GeSb₂Se₄ (R3m) was studied in PBE+D2 (remark: doubtful), where its calculated direct gap Eg,dir equals 0.426 eV.